Computed values

With HSE06 with spin–orbit coupling, we obtain for electrons in Zn2GeSiAs4 (space group I-42m) a Seebeck coefficient at 900 K and a carrier concentration of 1e+18 cm⁻³ of -149 μV/K, a Seebeck coefficient at 900 K and a carrier concentration of 1e+19 cm⁻³ of -255 μV/K and a Seebeck coefficient at 900 K and a carrier concentration of 1e+20 cm⁻³ of -134 μV/K.
Calculations on ordered BaSe0.25S0.75 (space group Cmmm, No. 65) (for T = 600 K) with r2SCAN+rVV10 yield a phonon frequency below which 50% of the heat is carried of 37 1/cm and a phonon frequency below which 90% of the heat is carried of 84 1/cm.
Calculations on Cu2HgSiSe2S2 (space group C2, No. 5) with r2SCAN with spin–orbit coupling (remark: The undoped crystal's own electrons and holes change the coefficient by 10 μV/K or more up to 10¹⁸ per cm³ at 600 K and up to 10¹⁹ at 900 K, and the second set's often at heavier doping and lower temperature too. Those values, of which some even have their sign reversed, hang on the gap, and on giving electrons and holes the same relaxation time. r2SCAN usually makes a gap too narrow. HSE06 gives these bands a gap of 1.19 eV) yield an electrical conductivity per relaxation time σ/τ of the undoped material in its most conductive direction at 300 K of 0.00036 ×10¹⁸ per Ω m s, an electrical conductivity per relaxation time σ/τ of the undoped material in its most conductive direction at 600 K of 0.076 ×10¹⁸ per Ω m s, an electrical conductivity per relaxation time σ/τ of the undoped material in its most conductive direction at 900 K of 0.61 ×10¹⁸ per Ω m s, a second-largest principal value of intrinsic σ/τ at 300 K of 0.00030 ×10¹⁸ per Ω m s, a second-largest principal value of intrinsic σ/τ at 600 K of 0.073 ×10¹⁸ per Ω m s and a second-largest principal value of intrinsic σ/τ at 900 K of 0.60 ×10¹⁸ per Ω m s.
Calculations on CuFeF6 (space group R-3) (at 300 K) with r2SCAN+U yield a frequency below which phonons contribute 50% of κ_L in 100 nm grains of 97 1/cm and a frequency below which phonons contribute 90% of κ_L in 100 nm grains of 307 1/cm.
With r²SCAN, we obtain for AlCr3VS8 (space group R3m, No. 160) an Al-projected ⟨ω_ph⟩ of 321 1/cm, a Cr-projected ⟨ω_ph⟩ of 227 1/cm, a V-projected ⟨ω_ph⟩ of 218 1/cm and a S-projected ⟨ω_ph⟩ of 271 1/cm.
With r2SCAN+rVV10, we obtain for ZnBeTe2 (space group Pmc21, No. 26) a high-frequency edge of the phonon DOS of 485 1/cm, an ω_LO,max at Γ of 485 1/cm, a centroid of the phonon DOS of 201 1/cm, a Θ_D from the first moment of the phonon DOS of 386 K, a largest phonon DOS gap of 193 1/cm and a ZPE of 37.4 meV atom⁻¹.
With r2SCAN+U, we obtain for Bi2Fe2O7 (space group Fd-3m, No. 227) a shortest Fe–O distance of 1.97 Å and a shortest Bi–O distance of 2.22 Å.
Calculations on BeCdSi2As4 (space group I-4, No. 82) with r²SCAN yield an elastic tensor component C16 of 0.9 GPa.
With r²SCAN, we obtain for LaInOSe2 (space group Aem2, No. 39) (remark: has imaginary modes; without LO-TO splitting) a highest-frequency Γ mode without LO–TO splitting of 457 1/cm.
With r²SCAN, we obtain for BaBPO5 (barium borophosphate) (space group P3121, No. 152) a F_vib(50 K) of 98 meV atom⁻¹, a F_vib(100 K) of 96 meV atom⁻¹, a F_vib(200 K) of 88 meV atom⁻¹, a F_vib(298 K) of 74 meV atom⁻¹, a F_vib(600 K) of 1 meV atom⁻¹ and a F_vib(1000 K) of -145 meV atom⁻¹.
With r2SCAN with spin–orbit coupling, we obtain for orthorhombic zinc monoantimonide (remark: The undoped crystal's own electrons and holes change the coefficient by 10 μV/K or more up to 10¹⁹ per cm³ at 600 K and up to 10¹⁹ at 900 K, and the second set's often at heavier doping and lower temperature too. Those values, of which some even have their sign reversed, hang on the gap, and on giving electrons and holes the same relaxation time. r2SCAN usually makes a gap too narrow. HSE06 gives these bands a gap of 0.57 eV) a thermoelectric power of the undoped crystal at 300 K of -142 μV/K, a thermoelectric power of the undoped crystal at 600 K of -96 μV/K and a thermoelectric power of the undoped crystal at 900 K of -77 μV/K.
Calculations on KVOF4 (space group P21/c, No. 14) with r²SCAN yield an optical permittivity ε_opt of 2.35, an ionic dielectric constant of 4.63, a real part of the refractive index of 1.53, a linear birefringence of 0.029, a sub-bandgap reflectance of 0.044 and an electronic polarizability of 7.46 Å³ per formula unit.
With HSE, we obtain for MgMn3CrO8 (space group Cm, No. 8) an optical permittivity ε_opt of 4.83, a real part of the refractive index of 2.20, a linear birefringence of 0.268, a sub-bandgap reflectance of 0.140 and an electronic polarizability of 19.0 Å³ per formula unit.
With r²SCAN, we obtain for K3AuSn4 (space group Pmmn) a single-axis rms displacement u_rms (K, 298 K) of 0.210 Å, a single-axis rms displacement u_rms (Au, 298 K) of 0.155 Å and a single-axis rms displacement u_rms (Sn, 298 K) of 0.157 Å.
With HSE, we obtain for TaWO5 (space group C2/c) an optical permittivity ε_opt of 5.50, a real part of the refractive index of 2.35, a linear birefringence of 0.331, a sub-bandgap reflectance of 0.162 and an electronic polarizability of 12.2 Å³ per formula unit.
Calculations on SrAlSi5O2N7 (space group P1) with r²SCAN yield an ω_LO,max of 1193 1/cm.